- C segregated to the coincidence interface between Ru(0001) and TiN(001), one solute per 1.01 nm² of interface, lattice-matched at 16:11 surface cells with a 4.3° twist, mismatch strain of 3.1% and -0.2% taken up by TiN: r2SCAN (remark: this method missed its lab check; an idealized interface, with no sites tried inside the TiN) Rice-Wang change in the work of separation per solute atom (negative if embrittling) (solute on the Ru fracture surface) -0.85 eV, change in the work of separation per area (solute on the Ru fracture surface) -0.13 J/m²
- a-HfO<sub>2</sub> with a surface OH coverage of 6.7 per nm², reaction O-H* + HfCp(NMe2)3 → O-Hf(C5H5)(NMe2)2* + HNMe2 (HfCp(NMe2)3 = (cyclopentadienyl)tris(dimethylamido)hafnium) at a full inhibitor layer of methanesulfonic acid (bound by MeSO3H + OH* → CH3SO3* + H2O; 4.2 per nm²), 1.19 nm² supercell, gas pressure 10 Pa: transition-state theory on rev-vdW-DF2//r²SCAN+rVV10 (remark: not checked against measurements; a higher saddle may lie on the way; an unconfirmed saddle; one patch of a glass that a learned potential made; with estimated vibrations) log10 of the rate constant of the reaction from the adsorbed state in s⁻¹ (250 °C) -20.2
- transition state for the gas-phase protolysis reaction Zn(C<sub>2</sub>H<sub>5</sub>)<sub>2</sub> + HCl → Zn(C<sub>2</sub>H<sub>5</sub>)Cl + C<sub>2</sub>H<sub>6</sub>, singlet-state reaction: ωB97X-D3(BJ) H-C distance (forming bond) 1.56 Å, H-C Mayer bond order (forming bond) 0.23
- interstitial C at the coincidence interface of RuAl(110) with Ti-terminated TiN(111), one solute per 1.64 nm² of interface, lattice-matched at 13:21 surface cells with a 11.3° twist, mismatch strain of 1.7% and -1.2% taken up by TiN: RPBE (remark: the same calculation in r2SCAN missed its lab check; an idealized interface, with no sites tried inside the TiN; the conductor would break within itself first) Rice-Wang change in the work of separation per solute atom (negative if embrittling) (solute on the RuAl fracture surface) 0.57 eV
- reduced-density amorphous InGaZnO<sub>4</sub> (ρ = 5.24 g cm⁻³), hydroxyl's O at interstitial H (charge +1): r²SCAN with half a core hole (remark: such values missed their lab check; a learned potential made the glass; some sites aren't minima in HSE06; some sites include a lasting rearrangement of the glass) shift of the onset of the O K-edge absorption (relative to the same atom without the defect, highest of 16 sites) 2.75 eV, scatter (1σ) of the shift of the onset of the O K-edge absorption (over 16 sites) 0.29 eV, shift of the onset of the O K-edge absorption (relative to the same atom without the defect, mean over the 3 sites where it's bonded to 1 Ga and 1 Zn) 1.94 eV, shift of the onset of the O K-edge absorption (relative to the same atom without the defect, mean over the 3 sites where it's bonded to 2 In and 1 Zn) 2.33 eV, shift of the onset of the O K-edge absorption (relative to the same atom without the defect, mean over the 3 sites where it's bonded to 1 In and 1 Ga) 2.23 eV, shift of the onset of the O K-edge absorption (relative to the same atom without the defect, mean over the 3 sites where it's bonded to 1 In and 2 Zn) 2.48 eV
- c-boron arsenide, zinc interstitial defect, charge state +2: HSE06 on-site force constant of Zn (in any direction) 11.4 eV/Å²
- gas-phase electron-impact dissociative ionization e + SeH(NH<sub>2</sub>) → Se(NH<sub>2</sub>)⁺ + H + 2e: CCSD(T)//ωB97X-D3(BJ) (remark: not checked against measurements) thermochemical threshold energy at 0 K 11.31 eV
- wurtzite gallium nitride in P6<sub>3</sub>mc, silver interstitial defect, M<sub>tot</sub> = 1 μ_B at q = +2, M<sub>tot</sub> = 0 μ_B at q = +1: DD-r²SCAN mass-weighted displacement ΔQ between the charge states (+2/+1) 2.09 amu^½ Å, largest displacement of an atom between the charge states (+2/+1) 0.13 Å
- SiO<sub>2</sub> (amorphous, F coverage 4.1 nm⁻²), etch step (*O)2SiF2 + HF(g) + HF(g) → (*O)SiF3 + *OH + HF(g) (HF breaking the Si-O back bond, with a second HF as the proton's relay), 1.45 nm² slab cell, reaction at the Si with starting bonds of 1.56 and 1.58 Å to F and 1.60 and 1.61 Å to O, of which the 1.61 Å one is cleaved: RPBE//r²SCAN+rVV10 (remark: r2SCAN+rVV10 missed its lab check on barriers; one patch of a glass that a learned potential made; one site of one small amorphous model; the surface is metastable, as it has a lower form) transition-state energy (relative to the separated reactants) 0.73 eV, reverse barrier (from the adsorbed products) 1.03 eV
- CH<sub>3</sub>C(CH)O + O → CH<sub>3</sub>C(C)O + OH reaction with all species adsorbed on Cu(111): optB88-vdW//rev-vdW-DF2 (remark: the same calculation in rev-vdW-DF2 missed its lab check) activation barrier from the separately adsorbed reactants 1.28 eV
- F at the Σ5 symmetric tilt GB in bcc Mo with boundary plane (310) and tilt axis [001], solute coverage of 1.27 nm⁻²: RPBE (remark: the same calculation in r2SCAN missed its lab check) segregation energy from its most stable site in bulk Mo (negative if bound) (most stable site) -2.11 eV
- tungsten disilicide (WSi<sub>2</sub>) in I4/mmm, substitutional copper on the tungsten site: r2SCAN (remark: not checked against measurements; may not be converged with the cell's size) solution energy (against bulk Cu and bulk W) 3.11 eV
- CoCp(CO)2 adsorbed on Co(0001): optB88-vdW//rev-vdW-DF2 (remark: the same calculation in rev-vdW-DF2 missed its lab check) adsorption energy (negative if bound) -2.45 eV, formation energy (against Co(s), CH4(g), H2O(g) and H2(g)) 7.11 eV
- C in Fd-3m, Cu on C's site, with the pure elements as reservoirs: rev-vdW-DF2 with HSE06 band edges (remark: not converged with the cell's size; not checked against measurements) formation energy with Fermi level in mid gap 9.36 eV, most stable charge with Fermi level in mid gap 0.00 e
- gas-phase reaction CH3CH(CH3)NCH2 → CH3CHNCH2 + CH3: CCSD(T)//PBE0-D3(BJ) (remark: not checked against measurements) reaction enthalpy at 298 K 316.9 kJ/mol
- reaction Al(acac)(CH3)2* → Al(acac)(CH3)* + CH3* on Rh(211), acac: acetylacetonate: harmonic transition-state theory on optB88-vdW//rev-vdW-DF2 (remark: the same calculation in rev-vdW-DF2 missed its lab check on barriers; an earlier saddle may be higher) log10 of the forward rate constant in s⁻¹ (200 °C) 13.0, log10 of the forward rate constant in s⁻¹ (300 °C) 12.9, log10 of the forward rate constant in s⁻¹ (400 °C) 12.8, log10 of the backward rate constant in s⁻¹ (300 °C, per site at unit coverages) 3.9, log10 of the reaction probability per collision from the gas (300 °C) 0.0